Computed values

According to r²SCAN, an unsupported 0.76-nm-thick nanosheet with (111) faces, made of CoSi (space group No. 198) (12 atomic layers, inequivalent faces, top face Co-terminated and cut 0.71 Å above the next Si layer, with an ordered O overlayer of 3 atoms/nm² on the top face) (remark: magnetic here, unlike the bulk, perhaps spuriously) has an adsorption height of O relative to the highest film atom of 0.74 angstrom and a d<sub>min</sub>(O_ads–Si) of 1.86 angstrom.